{"formula": "KIr2B2H (001)", "sg": "No. 107", "xc": "r²SCAN", "surface energy [J/m2]": 0.47}